[LAK on r2SCAN geometries] a-InGaZnO4 at a low density of 4.75 g/cm³, Ga atom (bonded to 4 O; 3.54 Å from the defect) at an O vacancy holding two H (charge 0; as two H on metals; the missing O was bonded to 2 In, 1 Ga and 1 Zn; nearest metals In at 2.0 Å, Ga at 2.3 Å, In at 2.5 Å, Zn at 2.5 Å and Zn at 3.4 Å) (remark: such values missed their lab check; a learned potential made the glass; the sign means little, as η is near 1): quadrupole coupling C_Q of ⁷¹Ga = -18.1 MHz